## Sc₃Ir₂In₃ (P6̄2m, hexagonal)
r2SCAN results
per-atom electron population of the occupied Sc(3d) states: 1.8
centre of gravity of the occupied Sc 3d states with respect to the Fermi energy: -2.16 eV
per-atom electron population of the occupied Ir(5d) states: 8.1
centre of gravity of the occupied Ir 5d states with respect to the Fermi energy: -2.51 eV
per-atom electron population of the occupied In(5s) states: 1.2
centre of gravity of the occupied In 5s states with respect to the Fermi energy: -5.84 eV

## Fe₃In₂S₂ (R3̄m, rhombohedral)
r2SCAN results
per-atom electron population of the occupied S(3p) states: 4.5
centre of gravity of the occupied S 3p states with respect to the Fermi energy: -4.56 eV

## PdIn₅ (Pmma, orthorhombic)
r2SCAN results
per-atom electron population of the occupied Pd(4d) states: 9.3
centre of gravity of the occupied Pd 4d states with respect to the Fermi energy: -3.69 eV
per-atom electron population of the occupied In(5s) states: 1.2
centre of gravity of the occupied In 5s states with respect to the Fermi energy: -5.17 eV
per-atom electron population of the occupied In(5p) states: 1.8
centre of gravity of the occupied In 5p states with respect to the Fermi energy: -3.58 eV

## Ba₂AgAu₇ (P4̄m2, tetragonal)
r2SCAN results
per-atom electron population of the occupied Ba(5p) states: 6.0
centre of gravity of the occupied Ba 5p states with respect to the Fermi energy: -13.84 eV
per-atom electron population of the occupied Ag(4d) states: 9.9
centre of gravity of the occupied Ag 4d states with respect to the Fermi energy: -4.55 eV
per-atom electron population of the occupied Au(5d) states: 9.8
centre of gravity of the occupied Au 5d states with respect to the Fermi energy: -4.29 eV

## GaSn₅ (Cmmm, orthorhombic)
r2SCAN results
per-atom electron population of the occupied Sn(5p) states: 2.3
centre of gravity of the occupied Sn 5p states with respect to the Fermi energy: -3.38 eV

## Y₃Rh₈Cu (R3m, rhombohedral)
r2SCAN results
per-atom electron population of the occupied Y(4d) states: 2.0
centre of gravity of the occupied Y 4d states with respect to the Fermi energy: -2.49 eV
per-atom electron population of the occupied Rh(4d) states: 8.3
centre of gravity of the occupied Rh 4d states with respect to the Fermi energy: -2.48 eV
per-atom electron population of the occupied Cu(3d) states: 9.8
centre of gravity of the occupied Cu 3d states with respect to the Fermi energy: -2.14 eV

## KPbPSe4 (P21/m)
r2SCAN+rVV10 results
per-atom electron population of the occupied Se(4p) states: 4.6
selenium 4p band centre (filled states only, valence band top at zero): -1.95 eV

## NbZn13 (C2/m)
r2SCAN results
per-atom electron population of the occupied Nb(4d) states: 5.7
centre of gravity of the occupied Nb 4d states with respect to the Fermi energy: -1.82 eV
per-atom electron population of the occupied Zn(3d) states: 10
centre of gravity of the occupied Zn 3d states with respect to the Fermi energy: -7.51 eV

## Ti₄CuGa₃ (P4/mmm, tetragonal)
r2SCAN results
per-atom electron population of the occupied Ti(3d) states: 3.0
centre of gravity of the occupied Ti 3d states with respect to the Fermi energy: -1.58 eV
per-atom electron population of the occupied Cu(3d) states: 9.6
centre of gravity of the occupied Cu 3d states with respect to the Fermi energy: -3.40 eV
per-atom electron population of the occupied Ga(4s) states: 1.1
centre of gravity of the occupied Ga 4s states with respect to the Fermi energy: -7.01 eV

## Rb₂NaTlF₆ (C2/m, monoclinic)
r2SCAN results
per-atom electron population of the occupied Rb(4p) states: 6.0
rubidium 4p band centre (filled states only, valence band top at zero): -7.03 eV
per-atom electron population of the occupied Tl(6s) states: 0.6
thallium 6s band centre (filled states only, valence band top at zero): -4.25 eV
per-atom electron population of the occupied Tl(6p) states: 0.6
thallium 6p band centre (filled states only, valence band top at zero): -2.16 eV

## TlPbAlF6 (Imma)
r2SCAN results
per-atom electron population of the occupied Tl(6s) states: 1.9
thallium 6s band centre (filled states only, valence band top at zero): -2.02 eV
per-atom electron population of the occupied Tl(6p) states: 0.3
thallium 6p band centre (filled states only, valence band top at zero): -3.06 eV
per-atom electron population of the occupied Pb(6s) states: 1.9
lead 6s band centre (filled states only, valence band top at zero): -4.49 eV

## La₂YRhAl₃Si₂ (Amm2, orthorhombic)
r2SCAN results
per-atom electron population of the occupied La(5d) states: 2.3
centre of gravity of the occupied La 5d states with respect to the Fermi energy: -2.48 eV
per-atom electron population of the occupied La(4f) states: 0.2
centre of gravity of the occupied La 4f states with respect to the Fermi energy: -1.85 eV
per-atom electron population of the occupied Y(4d) states: 2.1
centre of gravity of the occupied Y 4d states with respect to the Fermi energy: -2.49 eV